Computed values

PBE+D3(BJ) predicts that trigonal S2SeTeV2 in P3m1 (on the lattice of Sn2S2SeTe) has a total magnetic moment per atom of 0.37 μB per atom. SCAN predicts that tetragonal NbO4Ti in I-4m2 (+3.38% shear strain between [100] and [001]) has a total magnetic moment per atom of 0.12 μB per atom. AM05 gives cubic Ni2SbV in Fm-3m (on the lattice of Ni2MnSb) a total magnetic moment per atom of 0.38 μB per atom. r2SCAN predicts that NiPd in R-3m has a total magnetic moment per atom of 0.56 μB per atom. vdW-DF-C09 predicts that cubic CoLa2O6Ti in Fm-3m has a total magnetic moment per atom of 0.10 μB per atom. HSE03 predicts that rhombohedral Cr2LaO6Y in R3 (+2% uniaxial strain along [0001]) has a total magnetic moment per atom of 0.00 μB per atom. PBE+U predicts that AgNiCrF6 in C2/c has a total magnetic moment per atom of 0.00 μB per atom. PBE+U gives orthorhombic CdO10S2V2 in Fddd a total magnetic moment per atom of 0.25 μB per atom.